First-principles data

ordered BAl<sub>1.5</sub>In<sub>0.5</sub>N<sub>3</sub> in P1 by PBEsol (remark: doubtful) -> hole effective mass m<sub>h</sub>* harmonically averaged over directions 0.703 mₑ
S<sub>6</sub>Se<sub>2</sub>Sn<sub>3</sub>Ti in R-3m by r2SCAN+rVV10 -> hole effective mass m<sub>h</sub>* harmonically averaged over directions 0.776 mₑ
C8H7BrSe2 in P-1 by r2SCAN+D3(BJ) (remark: doubtful) -> hole effective mass m<sub>h</sub>* harmonically averaged over directions 1.865 mₑ
Br<sub>2</sub>I<sub>2</sub>Ti in Cmmm, [001]–[100] shear strain: +1.8% by r2SCAN+D3(BJ) -> hole effective mass m<sub>h</sub>* harmonically averaged over directions 1.239 mₑ, E<sub>strain</sub> 0.236 meV per atom, shear stress component 0.124 GPa
Al<sub>2</sub>LaO<sub>6</sub>Sc in P4/mmm, [100]–[001] shear strain: +2.25% by mBJ -> hole effective mass m<sub>h</sub>* harmonically averaged over directions 0.902 mₑ
ordered Mg<sub>0.75</sub>Zn<sub>0.25</sub>O in Cmmm by PBEsol (remark: doubtful) -> hole effective mass m<sub>h</sub>* harmonically averaged over directions 1.585 mₑ
AlBN<sub>2</sub> in Pca2<sub>1</sub>, +3% (001) biaxial strain by TPSS -> hole effective mass m<sub>h</sub>* harmonically averaged over directions 0.683 mₑ, E<sub>strain</sub> 24.05 meV per atom, mean in-plane stress σ<sub>∥</sub> (positive = tensile) 15.53 GPa
skippenite (Bi<sub>2</sub>Se<sub>2</sub>Te), +3% (11-20) biaxial strain by rev-vdW-DF2 (remark: doubtful) -> hole effective mass m<sub>h</sub>* harmonically averaged over directions 0.307 mₑ
Cd4GeSiO8 in P2/m by PBEsol -> hole effective mass m<sub>h</sub>* harmonically averaged over directions 2.194 mₑ
C<sub>16</sub>H<sub>24</sub>Cl<sub>4</sub>CuN<sub>2</sub> in C2 by r²SCAN (remark: doubtful) -> hole effective mass m<sub>h</sub>* harmonically averaged over directions 8.839 mₑ
pentaerythritol (C<sub>5</sub>H<sub>12</sub>O<sub>4</sub>), at 8 GPa by LDA -> hole effective mass m<sub>h</sub>* harmonically averaged over directions 1.843 mₑ
C<sub>8</sub>H<sub>32</sub>B<sub>6</sub>CrO<sub>2</sub> in P2<sub>1</sub>/c, at 6 GPa by HSE06 (remark: not the ground state; doubtful: the run may have ended in a false, metastable or unconverged electronic or spin state) -> hole effective mass m<sub>h</sub>* harmonically averaged over directions 7.191 mₑ, max. atomic spin moment m<sub>s</sub> 1.587 μB
Na2CdGeSe2Te2 in Fmm2 by r²SCAN (remark: doubtful) -> hole effective mass m<sub>h</sub>* harmonically averaged over directions 0.760 mₑ
N<sub>2</sub>SrZr in I-42d, at 4.5 GPa by LAK -> hole effective mass m<sub>h</sub>* harmonically averaged over directions 1.083 mₑ
Ge<sub>2</sub>O<sub>3</sub> in R-3 by r2SCAN+rVV10 -> hole effective mass m<sub>h</sub>* harmonically averaged over directions 0.774 mₑ
CaMo<sub>2</sub>O<sub>4</sub> in I4<sub>1</sub>/amd by r²SCAN -> hole effective mass m<sub>h</sub>* harmonically averaged over directions 0.855 mₑ, max. atomic spin moment m<sub>s</sub> 2.135 μB
C2Cl4N3P in Cmcm, -1% uniaxial strain along [001] by r2SCAN+rVV10 -> hole effective mass m<sub>h</sub>* harmonically averaged over directions 1.776 mₑ, E<sub>strain</sub> 0.223 meV per atom, applied uniaxial stress (σ > 0 for tension) -0.393 GPa
KTaO3 in Pm-3m, -2% biaxial strain in the (110) plane by HSE06 (remark: doubtful) -> hole effective mass m<sub>h</sub>* harmonically averaged over directions 1.396 mₑ
NbO<sub>5</sub>Ta in Pm by PBEsol (remark: doubtful) -> hole effective mass m<sub>h</sub>* harmonically averaged over directions 2.149 mₑ
ordered Si<sub>0.5</sub>Sn<sub>0.5</sub> in F-43m, -0.75% (111) biaxial strain by PBEsol -> hole effective mass m<sub>h</sub>* harmonically averaged over directions 0.092 mₑ, E<sub>strain</sub> 1.452 meV per atom, mean in-plane stress σ<sub>∥</sub> (positive = tensile) -1.083 GPa
Cs2SnCl2At2 in I4/mmm by r²SCAN -> hole effective mass m<sub>h</sub>* harmonically averaged over directions 0.332 mₑ
CuO<sub>7</sub>ScV<sub>2</sub> in C2 by r²SCAN (remark: doubtful) -> hole effective mass m<sub>h</sub>* harmonically averaged over directions 3.506 mₑ
CdF<sub>6</sub>Pt in P-31c by HSE06 (remark: doubtful) -> hole effective mass m<sub>h</sub>* harmonically averaged over directions 5.963 mₑ
BaHfNb<sub>2</sub>O<sub>8</sub> in P-3m1 by optPBE-vdW (remark: doubtful) -> hole effective mass m<sub>h</sub>* harmonically averaged over directions 2.975 mₑ